DFT results

## gaseous Mo(iPrCp)2H2⁻, doublet, anion of: dihydridobis(isopropylcyclopentadienyl)molybdenum
ωB97X-D3(BJ) results
remark: the ion is at best metastable
iPrCp-Mo-iPrCp angle: 128 degrees